DFT results

formula	symmetry	functional	E_form [eV atom⁻¹]
In6P3SbAs2	C2/m	HSE06	0.0